DFT results

ZnGaON (space group Pmc21), for T = 600 K by r2SCAN → force from third-order IFCs as % of that from second-order IFCs at classical thermal displacements 25, Γ_4ph as a percentage of Γ_total for heat-carrying phonons 14, percentage contribution of tunneling to thermal conductivity 2
Y2ScN3 (yttrium scandium nitride) (space group P-3m1) by r2SCAN → highest phonon frequency ω_max 604 1/cm, mean vibrational frequency 317 1/cm, Debye temperature from the mean phonon frequency 608 K, widest phononic band gap 0 1/cm, vibrational zero-point energy 59.0 meV per atom, constant-volume specific heat capacity at 298 K 0.458 J/g·K
SiB3 (space group Imma), CB electrons by HSE06 + spin-orbit coupling → 600 K Seebeck coefficient when doped to 1e+18 carriers per cubic centimeter -613 μV K⁻¹, 600 K Seebeck coefficient when doped to 1e+19 carriers per cubic centimeter -415 μV K⁻¹, 600 K Seebeck coefficient when doped to 1e+20 carriers per cubic centimeter -224 μV K⁻¹, 600 K Seebeck coefficient when doped to 1e+21 carriers per cubic centimeter -63 μV K⁻¹
Zr6FeGa2 (space group P-62m) by r2SCAN → F_vib including zero-point energy at 50 K 26 meV per atom, F_vib including zero-point energy at 100 K 22 meV per atom, F_vib including zero-point energy at 200 K 1 meV per atom, F_vib including zero-point energy at 298 K -32 meV per atom, F_vib including zero-point energy at 600 K -175 meV per atom, F_vib including zero-point energy at 1000 K -425 meV per atom
orthorhombic NaClO4 by r2SCAN → Na a-axis RMS displacement at 298 K 0.169 Å, b-axis RMS displacement of Na at 298 K 0.145 Å, rms displacement of Na along c at 298 K 0.140 Å, Cl a-axis RMS displacement at 298 K 0.127 Å, b-axis RMS displacement of Cl at 298 K 0.111 Å, rms displacement of Cl along c at 298 K 0.127 Å
Ba3As2P (space group P-62m), for T = 300 K by r²SCAN+rVV10 → cutoff frequency for 50% of the phonon heat transport in 100 nm grains 49 1/cm, cutoff frequency for 90% of the phonon heat transport in 100 nm grains 97 1/cm
SrCrP2O7 (space group P21/c) by r²SCAN+U → F_vib including zero-point energy at 50 K 89 meV per atom, F_vib including zero-point energy at 100 K 87 meV per atom, F_vib including zero-point energy at 200 K 79 meV per atom, F_vib including zero-point energy at 298 K 64 meV per atom, F_vib including zero-point energy at 600 K -14 meV per atom, F_vib including zero-point energy at 1000 K -168 meV per atom
AgTeO3 (space group P21/m), electrons by r²SCAN + spin-orbit coupling → 300 K Seebeck coefficient when doped to 1e+18 carriers per cubic centimeter -583 μV K⁻¹, 300 K Seebeck coefficient when doped to 1e+19 carriers per cubic centimeter -385 μV K⁻¹, 300 K Seebeck coefficient when doped to 1e+20 carriers per cubic centimeter -190 μV K⁻¹, 300 K Seebeck coefficient when doped to 1e+21 carriers per cubic centimeter -46 μV K⁻¹